Cu₃Ir (112̄0) (R3̄m) (3.9 Å slab) was studied in DFT-LDA, where its work function Φ equals 4.69 eV.

The (010) surface of HfTa2C2 (Immm) (6.5 Å film) was studied in vdW-DF3-opt1, where its work function Φ equals 3.94 eV.

A (110) film of CuCo₂Ti₃ (approximately 8 Å thick) was studied in r2SCAN meta-GGA (remark: doubtful), where its work function Φ equals 4.07 eV.

The (001) surface of BaIn (Cmcm) (11.0 Å film) was studied in DFT (PBEsol), where its work function Φ equals 2.58 eV.

Within r2SCAN meta-GGA, Rh₂Cr (010) (Cmcm) (20.5 Å slab) is found to have a work function Φ of 4.96 eV.

Within BEEF-vdW, the (11-20) surface of Ba2AuSi (R3m) (8.9 Å film) is found to have a work function Φ of 2.74 eV.

Bi substituting for Te (next to 1 Ti and 2 Zr) in a sheet of Zr3TiTe8 (1 in 24) was studied in vdW-DF2, where its work function Φ equals 5.27 eV.

Within r2SCAN meta-GGA, In₄Ti₅ (110) (I4/mmm) (21.4 Å slab) is found to have a work function Φ of 4.54 eV.